First-principles data

TaNbN2 (space group No. 7) / DFT (PBEsol) / formation energy per atom -1.34 eV atom⁻¹
RaMgBiH (space group No. 156) / DD-RSH-CAM / calculated smallest direct gap 2.081 eV
Ge6SSe4Te (space group No. 8), under an applied pressure of 4.5 GPa / MN12-SX / calculated band-gap energy 1.03 eV
InSbO4 (space group No. 65) / HSE12s / calculated smallest direct gap 2.833 eV
KSbSe2 (space group P4/mbm) / SevenNet-0 (machine-learned potential) / c44 1.44 GPa / νH 0.360
CdHgZnS3 (space group No. 156) / DFT-LDA / c13 63.87 GPa / c33 127.5 GPa / c44 11.84 GPa / νH 0.407 / longitudinal acoustic velocity (polycrystalline average) 4.120 km s⁻¹ / polycrystalline shear wave velocity 1.628 km s⁻¹
In5Ga3Se8 (space group No. 156) / DFT-LDA (remark: doubtful: it includes the strain energy of another functional's geometry) / formation energy per atom -0.48 eV atom⁻¹
KSmTe2 (space group R-3m) / MACE-MPA-0 (machine-learned potential) / formation energy per atom -1.44 eV atom⁻¹
ScTi3Bi2P2 (space group No. 156) / DFT (PBEsol) / c33 152.6 GPa / c44 89.90 GPa / νH 0.324 / longitudinal acoustic velocity (polycrystalline average) 4.662 km s⁻¹ / polycrystalline shear wave velocity 2.379 km s⁻¹ / Debye temperature derived from elastic moduli 297.1 K
GaSiO3 (space group No. 162), +1.5% [1-100]/[0001] shear strain / MACE-MPA-0 (machine-learned potential) / E_strain 0.283 meV atom⁻¹ / shear stress τ 0.512 GPa
Ta5Sb (space group No. 189) / SevenNet-l3i5 (machine-learned potential) / atomic volume 18.9 Å^3/atom
MgZnO2 (space group No. 141) / DFT (PBEsol) / formation energy per atom -2.11 eV atom⁻¹
KLiAgF6 (space group P-31c) / r2SCAN meta-GGA / formation energy per atom -1.97 eV atom⁻¹
AuIn3Sb2Te2 (space group P-4m2) / PET-MAD-S 1.6 (machine-learned potential) / atomic volume 34.1 Å^3/atom
Cu2CdGeSe4 (space group No. 82), same cell size and shape as Cu2ZnGeSe4 / r2SCAN meta-GGA / calculated band-gap energy 0.35 eV [experimental value: unstrained Cu2CdGeSe4 (α, stannite type, I-42m): band gap = 1.2 eV]
Mo3Ir2Cu3 (space group No. 155) / r2SCAN meta-GGA / formation energy per atom 0.13 eV atom⁻¹
MoWPt4 (space group No. 12), (100) in-plane biaxial strain of +1.6%, no out-of-plane cell relaxation / PET-MAD-S 1.6 (machine-learned potential) / E_strain 13.99 meV atom⁻¹ / average in-plane stress (tensile positive) 8.912 GPa
Rb2CdGeSe4 (space group No. 82), I-4 ordered phase, 33% dissimilar pairs / vdW-DF3-opt1 (remark: doubtful: it includes the strain energy of another functional's geometry) / formation energy per atom -0.68 eV atom⁻¹
PbWF6 (space group I4/m) / LAK (remark: doubtful: it includes the strain energy of another functional's geometry) / formation energy per atom -2.57 eV atom⁻¹
CdGeO3 (space group No. 167) / r2SCAN meta-GGA / effective mass of electrons 0.21 m_e
Mo2W5 (space group No. 166) / OFR2 / density of electronic states g(E) within roughly 0.2 eV on either side of the Fermi level 0.492 states/eV per atom
SrPdCuAsSb (space group No. 129) / DFT (PBEsol) (remark: without LO-TO splitting) / highest phonon wavenumber at q = 0 (without LO–TO splitting) 204 cm^-1
SrTa2O6 (space group No. 162), (10-10) in-plane biaxial strain of +2.4%, no out-of-plane cell relaxation / HSE06 hybrid DFT / average nearest-neighbor distance 2.063 angstrom / minimum first-shell coordination distance d_min of O 1.992 angstrom / maximum first-shell bond length around oxygen 2.004 angstrom
ScPt5In2 (space group No. 139), (001)-plane biaxial strain: +0.75% / r2SCAN-L / density of electronic states g(E) within roughly 0.2 eV on either side of the Fermi level 0.263 states/eV per atom
C16H6Cl2N4 (space group No. 14) / r2SCAN+D3(BJ) / calculated band-gap energy 1.62 eV
ScIn3AlN5 (space group No. 160) / r2SCAN+D3(BJ)-ATM (remark: without LO-TO splitting) / highest phonon wavenumber at q = 0 (without LO–TO splitting) 752 cm^-1
Cu2VTe3Se (space group No. 8) / DFT-LDA / density of electronic states g(E) within roughly 0.2 eV on either side of the Fermi level 0.611 states/eV per atom
La4PdPS2 (space group P2/m) / HSE06 hybrid DFT / atomic volume 26.6 Å^3/atom
NbPt2Se5Te (space group No. 156) / rVV10 / density 7.918 g/cm^3 / average nearest-neighbor distance 2.615 angstrom / lattice constant a 3.761 angstrom / c 17.22 angstrom / average distance from the Nb site to its 6 nearest neighbors 2.766 angstrom
La4PtO8 (space group Cmmm) / r2SCAN+D3(BJ)-ATM / effective mass of electrons 0.59 m_e
AgAu5In4Sb4 (space group No. 2), (100)-plane biaxial strain: +0.5% / vdW-DF / density of electronic states g(E) within roughly 0.4 eV on either side of the Fermi level 0.381 states/eV per atom
Rh2Pd2SbAs (space group No. 99), uniaxially strained by -1% along [110] / MS-B86bl / density of electronic states g(E) within roughly 0.2 eV on either side of the Fermi level 0.156 states/eV per atom